We ran PW91 on a sheet of VSnS4 [C2/m] (1 layer) and found that its DOS within ~0.2 eV of E_F is 0.459 states/eV per atom, its spin polarisation in the vicinity of the Fermi level is 56.63 % and its highest spin magnetic moment among all atomic sites is 0.700 Bohr magnetons.
When the C(10-11) surface [R-3] (7.1 Å film, hydrogen-capped) is calculated with GGA-PBE, the theoretical energy gap is 3.75 eV. Experiment gives bulk C (phase not stated) a band gap of 5.5 eV (indirect).